crystal; system; theory; remark; core-level C 1s binding energy (from the vacuum level of the adsorbate-free surface, calibrated to one measured line) [eV]
α-cristobalite SiO2(101) with 4.9 Q³ silanols/nm²; "C atom (in C4H11O2Si; bonded to 3 H and C; one of 2 alike) of the adsorbed product of the step O-Si(OEt)3* → O-SiH(OEt)2* + MeCH=O (earlier: Si(OEt)4 binds at O-H and loses OEt as EtOH), coverage 0.61 per nm²"; PBEsol ΔSCF on r²SCAN+rVV10 geometries; "its lab check passed, but had no case like this; the product may have lower forms"; 290.54